DFT results

| Crystal | Method | Nearest-neighbor Re distance at the step foot [angstrom] | Atoms-in-molecules (Bader) charge at the step foot [e] | Magnitude of the Hirshfeld spin moment at the step's foot [μB] |
|---|---|---|---|---|
| isolated Rh adatom at the A step of stepped Re(0001) (square microfacet) | r²SCAN+rVV10 | 2.56 | -0.41 | 0.00 |